Computed values

Q: What does r2SCAN give for CaPd₂Al₂ intermetallic [I4/mmm, No. 139]?
A: The hyperbolic window width ΔE is 0.00 eV, the chroma √(a*² + b*²) is 14, the CIELAB L* is 93, the color coordinate a* is -4, the CIELAB b* is 14 and the smallest principal plasma frequency ħω_p is 4.01 eV.

Q: What does r2SCAN give for Th4SbTe3 [Im-3m]?
A: The hyperbolic window width ΔE is 0.00 eV, the chroma √(a*² + b*²) is 0.00, the CIELAB L* is 69, the color coordinate a* is 0.00, the CIELAB b* is 0.00 and the smallest principal plasma frequency ħω_p is 4.19 eV.

Q: What does r2SCAN give for SrMgHg₂ intermetallic [Fm-3m, No. 225]?
A: The hyperbolic window width ΔE is 0.00 eV, the chroma √(a*² + b*²) is 14, the CIELAB L* is 92, the color coordinate a* is -3, the CIELAB b* is 14 and the smallest principal plasma frequency ħω_p is 6.46 eV.

Task: estimate the r2SCAN result for CaNiAu₂ intermetallic [Cmcm, No. 63].
Answer: hyperbolic window width ΔE 0.00 eV, chroma √(a*² + b*²) 1, CIELAB L* 79, color coordinate a* 1, CIELAB b* 1 and smallest principal plasma frequency ħω_p 3.31 eV

Q: What does r²SCAN+rVV10 give for BaAg2Bi2 [P21/m]?
A: The hyperbolic window width ΔE is 0.38 eV, the chroma √(a*² + b*²) is 4, the CIELAB L* is 72, the color coordinate a* is 0.00, the CIELAB b* is -4 and the smallest principal plasma frequency ħω_p is 1.57 eV.

Task: estimate the r2SCAN result for CaMgIn intermetallic [Pnma, No. 62].
Answer: hyperbolic window width ΔE 0.00 eV, chroma √(a*² + b*²) 4, CIELAB L* 83, color coordinate a* 2, CIELAB b* 3 and smallest principal plasma frequency ħω_p 3.23 eV

Task: estimate the r2SCAN result for Li₂Mg₆Si₃ (lithium magnesium silicide) [Immm, No. 71].
Answer: hyperbolic window width ΔE 0.00 eV, chroma √(a*² + b*²) 10, CIELAB L* 75, color coordinate a* -1, CIELAB b* -10 and smallest principal plasma frequency ħω_p 4.67 eV

Q: What does r2SCAN give for SrMgIn₆ intermetallic [Fm-3m, No. 225]?
A: The hyperbolic window width ΔE is 0.00 eV, the chroma √(a*² + b*²) is 2, the CIELAB L* is 94, the color coordinate a* is 1, the CIELAB b* is 2 and the smallest principal plasma frequency ħω_p is 7.27 eV.